Si$_4$Ge$_3$Sn (space group P3m1), Pb dopant on a Sn site, 1/4 substitution by DFT-PBEsol -> energy of substitution 0.81 eV
Cu$_3$Sn (space group P6$_3$/mmc), Sb dopant on a Sn site, 1/6 substitution by DFT (LDA) (remark: doubtful: it includes the strain energy of another functional's geometry) -> energy of substitution 0.21 eV
GaN, Al dopant on a Ga site, 1/18 substitution by DFT-PBE (remark: doubtful: it includes the strain energy of another functional's geometry) -> energy of substitution -1.88 eV
In$_2$S$_3$ (space group P6$_1$), Al dopant on an In site (5-fold site), 1/12 substitution by DFT-PBE (remark: doubtful: it includes the strain energy of another functional's geometry) -> energy of substitution -1.20 eV
GaAs, Be dopant on a Ga site, 1/16 substitution by PET-OMAD-S (machine-learned potential) -> energy of substitution 0.42 eV
Nb$_4$S$_3$Se$_5$ (space group P3m1), Br dopant on a Se site (site 5 of 5), 1/15 substitution by PBE+D3(BJ) -> energy of substitution -0.53 eV
Pt4Te7S (space group P3), Bi substituting for Te (site 2 of 3), 1 in 21 by r²SCAN+D3(BJ) -> energy of substitution -0.10 eV
SnGeSi (space group P3m1), Bi dopant on a Ge site (next to 1 Ge and 3 Sn), 1/8 substitution by DFT-r2SCAN -> energy of substitution 1.20 eV
HfTe$_2$, Bi dopant on a Te site in a sheet, 1/24 substitution by MACE-MPA-0 (machine-learned potential) -> energy of substitution 1.64 eV
famatinite-type Cu$_3$SbSe$_4$, Ge dopant on a Sb site, 1/4 substitution by PBE+D3(BJ) (remark: doubtful: it includes the strain energy of another functional's geometry) -> energy of substitution -0.66 eV
Zn$_4$ZrSb$_2$As$_2$ (space group P4/mmm), Hf dopant on a Zr site, 1/4 substitution by MACE-MPA-0 (machine-learned potential) -> energy of substitution 0.27 eV
Ga$_4$TeSe$_3$ (space group P3m1), Br dopant on a Te site, 1/4 substitution by PBE+D3(BJ) -> energy of substitution -0.04 eV
TiTaSi$_4$ (space group C2), Ge dopant on a Si site (site 1 of 4), 1/20 substitution by DFT-r2SCAN -> energy of substitution 0.47 eV
GaVC2 (gallium vanadium carbide) (space group P1, triclinic), substitutional tin on the gallium site (Sn_Ga) (site 5 of 5), 1-in-10 replacement by PET-OMat-S (machine-learned potential) -> energy of substitution 0.23 eV
Mg$_3$ZnS$_4$ (space group P$\bar{6}$m2), Li dopant on a Zn site, 1/4 substitution by DFT-PBE (remark: doubtful: it includes the strain energy of another functional's geometry) -> energy of substitution -0.14 eV
Ir, substitutional Pt atom, 1/27 substitution by PET-OMat-S (machine-learned potential) -> energy of substitution 0.18 eV
Pb$_2$Bi$_2$Te$_5$ (space group Cm), Sn dopant on a Bi site (site 2 of 2), 1/8 substitution by rev-vdW-DF2 (remark: doubtful: it includes the strain energy of another functional's geometry) -> energy of substitution 0.07 eV
GeBiSbTe4 (space group R3m, rhombohedral), substitutional gallium on the germanium site (Ga_Ge), 1-in-4 replacement by rev-vdW-DF2 -> energy of substitution -0.13 eV
Mg$_4$P$_2$Se (space group P4/mmm), Bi dopant on a Mg site (next to 2 P and 2 Se), 1/16 substitution by DFT-PBE -> energy of substitution 0.81 eV
MgZn$_5$S$_3$Te$_3$ (space group Pm), Cu dopant on a Zn site (site 2 of 5), 1/10 substitution by PET-OMat-S+D3(BJ) (machine-learned potential) -> energy of substitution 0.96 eV
WC-type NbN (space group P-6m2), P substituting for N, 1 in 18 by DFT-r2SCAN (remark: doubtful: it includes the strain energy of another functional's geometry) -> energy of substitution 2.88 eV
VCoSi (space group F$\bar{4}$3m), Zn dopant on a Si site, 1/8 substitution by DFT (LDA) (remark: doubtful: it includes the strain energy of another functional's geometry) -> energy of substitution 3.11 eV
SnSi$_5$C$_6$ (space group P3m1), B dopant on a C site (site 1 of 6), 1/18 substitution by PET-MAD-S 1.6 (machine-learned potential) -> energy of substitution 1.88 eV
CdZn$_3$O$_4$ (space group Pm), Mg dopant on a Zn site (site 1 of 3), 1/12 substitution by WC (remark: doubtful: it includes the strain energy of another functional's geometry) -> energy of substitution -2.37 eV